Formula & Space group & Case & Theory & Remark & Result \\
\hline
zirconium titanium selenide (ZrTi$_{3}$Se$_{8}$) & P2/m & - & r²SCAN+D3(BJ) & - & ρ$_{calc}$ 5.272 g/cc; mean nearest-neighbour (NN) spacing 2.567 Å; a 6.062 Å; b-axis lattice constant 7.216 Å; length of lattice vector c 6.240 Å; conventional unit-cell parameter β 90.08 deg \\
ZrBrCl & - & neutral Cl vacancy in a sheet, 36-atom cell, chemical potentials of the pure elements & HSE06 & doubtful: it includes the strain energy of another functional's geometry & formation energy E$_{f}$ 3.99 eV \\
Ca-Au-Ga-Al compound CaAu$_{2}$GaAl & I$\bar{4}$m2 & - & AM05 & doubtful: it includes the strain energy of another functional's geometry & formation enthalpy -0.55 eV/atom \\
Pt$_{5}$SSe$_{5}$Te$_{4}$ & P3m1 & - & r²SCAN+D3(BJ) & - & a 3.847 Å; length of lattice vector c 25.86 Å \\
hafnium zirconium nitride (HfZrN$_{2}$) & Pmmn & (100) face, 14.1 Å thick & HSE06 & - & computed band-gap energy 0.00 eV \\
Ca2Mg5Y & I4/mmm & (100) surface, 8.0 Å film & r²SCAN+D3(BJ)-ATM & doubtful & DOS within ~0.2 eV of E$_{F}$ 0.718 states/eV per atom \\
nickel silver sulfide (NiAgS$_{4}$) & P2/c & - & AM05 & - & DOS within ~0.4 eV of E$_{F}$ 0.578 states/eV per atom \\
Ti-Mo-Pt compound Ti$_{3}$MoPt & Cmcm & - & EAM (force field) & - & minimum optical phonon frequency ω$_{min}$ at the Γ point (imaginary modes negative) 75.19 cm-1 \\
Mg2Zn4SSe5 & P3m1 & neutral Mg vacancy (site 1 of 2), 48-atom cell, from the pure elements & r2SCAN & - & formation energy E$_{f}$ 5.22 eV \\
Pt3PdS8 & R-3m & - & rev-vdW-DF2 & - & computed min. direct gap 0.471 eV \\
Y4AlS3 & Cmmm & Cd substituting for Al, 1 in 4 & HSE06 & - & DOS within ~0.4 eV of E$_{F}$ 0.304 states/eV per atom \\
gallium aluminum phosphide (GaAl$_{2}$P$_{3}$) & Cmc2$_{1}$ & (010) face, 10.0 Å thick & LDA & - & CBM depth below vacuum 3.79 eV \\
Ba-Pd-Zn-In compound Ba$_{2}$Pd$_{4}$ZnIn$_{3}$ & C222 & neutral antisite Pd on the In sublattice (4-fold site), 30-atom cell, chemical potentials of the pure elements & PET-OMAD-S (machine-learned potential) & - & formation energy E$_{f}$ 0.61 eV \\
Eu-Cu-Ga compound EuCuGa$_{3}$ & I4mm & Si substituting for Ga (5-fold site), substitution level 1/15 & r2SCAN & not the ground state & substitution energy E$_{sub}$ 0.05 eV \\
Ni$_{4}$Pd$_{2}$RuFeB$_{4}$ & Amm2 & - & LDA & doubtful: it includes the strain energy of another functional's geometry & excess enthalpy over a mechanical mixture of Fmm2 FePdNi$_{2}$B$_{2}$ and Fmm2 RuPdNi$_{2}$B$_{2}$ 11.58 meV atom⁻¹ \\
Fe-Co-Pt-Ni compound Fe$_{4}$Co$_{2}$PtNi$_{9}$ & Pmmm & Ga substituting for Ni (site 2 of 5), 11.1% Ga doping & HSE06 & - & DOS within ~0.4 eV of E$_{F}$ 0.232 states/eV per atom; spin polarisation in the vicinity of the Fermi level -8.76 %; total spin moment per cell 23.15 Bohr magnetons; maximum atom-resolved spin moment 3.525 Bohr magnetons \\
Cu-Al compound Cu$_{2}$Al$_{5}$ & I4/mmm & (101) face, 8.3 Å thick & HSE06 & doubtful & DOS within ~0.2 eV of E$_{F}$ 0.317 states/eV per atom \\
iridium platinum germanide (IrPtGe) & F$\bar{4}$3m & Cu substituting for Pt, substitution level 1/8 & r²SCAN+SOC & - & DOS within ~0.4 eV of E$_{F}$ 0.336 states/eV per atom \\
Ge$_{2}$Si$_{3}$(001) slab & C2/c & H-capped slab of thickness 9.3 Å & r2SCAN & - & surface formation energy with respect to the bulk and H$_{2}$ molecules 0.303 J m⁻² \\
strontium palladium zinc silicide (Sr$_{2}$Pd$_{4}$ZnSi$_{3}$) & P$\bar{4}$m2 & Sb substituting for Si (4-fold site), substitution level 1/12 & rev-vdW-DF2 & doubtful: it includes the strain energy of another functional's geometry & substitution energy E$_{sub}$ -0.29 eV \\
Li-Ag-Cu compound LiAgCu$_{16}$ & C2/m & - & PET-MAD-S 1.6 (machine-learned potential) & - & shear modulus (VRH average) 44.92 GPa; polycrystalline Young's modulus (Hill) 120.0 GPa; highest Gamma-point phonon wavenumber of the calculated cell 410.4 cm-1; excess enthalpy over a mechanical mixture of I4/mmm LiCu$_{8}$ and I4/mmm AgCu$_{8}$ 1.595 meV atom⁻¹; Voigt-Reuss-Hill Poisson ratio ν$_{VRH}$ 0.335; longitudinal sound velocity v$_{l}$ (polycrystalline) 4.538 km s⁻¹ \\
ZrNiCu4 & F-43m & - & HSE06 & - & Voigt-Reuss-Hill Poisson ratio ν$_{VRH}$ 0.354 \\
Rb3RhF6 & P-3m1 & - & PBEsol & - & average electronic part of the relative permittivity 2.057; mean long-wavelength refractive index 1.434; signed birefringence (n$_{ε}$ − n$_{ω}$) -0.017 \\
tantalum nickel silicide (TaNiSi) & P$\bar{6}$2m & (10$\bar{1}$0) face, 10.6 Å thick & SevenNet-l3i5 (machine-learned potential) & - & specific surface energy 2.52 J m⁻² \\
Hf-Rh-In compound Hf$_{3}$Rh$_{2}$In$_{3}$ & P$\bar{6}$2m & Fe substituting for Rh, substitution level 1/6 & vdW-DF-cx & doubtful: it includes the strain energy of another functional's geometry & substitution energy E$_{sub}$ 1.15 eV \\
gallium aluminum arsenide (Ga$_{4}$Al$_{3}$As$_{7}$) & Imm2 & neutral interstitial Al, supercell size: 28 atoms & HSE06 & - & computed HOMO-LUMO gap 0.000 eV \\
magnesium cadmium mercury telluride (Mg$_{2}$CdHgTe$_{4}$) & Amm2 & - & DD-RSH-CAM & - & computed largest gap near E$_{F}$ 1.904 eV; computed HOMO-LUMO gap 1.904 eV \\
titanium tungsten nitride (Ti$_{2}$W$_{2}$N$_{3}$) & I4/mmm & P substituting for N (next to 4 Ti and 2 W), substitution level 1/15 & HSE06 & - & DOS within ~0.4 eV of E$_{F}$ 0.284 states/eV per atom \\
magnesium silver indium selenide (MgAgInSe$_{3}$) & Cm & (010) face, 4.2 Å thick & PET-OMat-S+D3(BJ) (machine-learned potential) & - & specific surface energy 0.44 J m⁻² \\
sodium beryllium phosphide (NaBeP) & P6$_{3}$/mmc & (11$\bar{2}$0) face, 7.3 Å thick & HSE06 & - & ionization potential 5.05 eV \\
Pd-Al compound Pd$_{3}$Al & P4/mbm & neutral Al vacancy, Pd-rich limit, 32-atom supercell & PBEsol & - & formation energy E$_{f}$ 1.41 eV \\
Ba-Sr-Ir-Ga compound BaSrIrGa & R3m & - & PBEsol & - & second-order elastic constant C$_{13}$ 8.94 GPa; second-order elastic constant C$_{33}$ 22.14 GPa; second-order elastic constant C$_{44}$ 3.03 GPa; Voigt-Reuss-Hill Poisson ratio ν$_{VRH}$ 0.369; longitudinal sound velocity v$_{l}$ (polycrystalline) 2.352 km s⁻¹; v$_{t}$ (polycrystal) 1.071 km s⁻¹ \\